Compound  System  Functional  Remark  Passivation reaction energy (negative if exothermic) exchanging atoms with graphite and H2 molecules (Fermi level at mid-gap of Si0.75Ge0.25) [eV]  Passivation reaction energy (negative if exothermic) from CH4, releasing 1/2 H2 (Fermi level at mid-gap of Si0.75Ge0.25) [eV]
Si dangling bond (backed by three O) with added CH3 near the interface of SiO2 on Si0.75Ge0.25(110) strained to Si  4.3 Å into the a-SiO₂ from interface 2  HSE  one site in one model; the site was built around H, so may be tight; a lower structure may be missing; not checked against measurements  -2.70  -1.33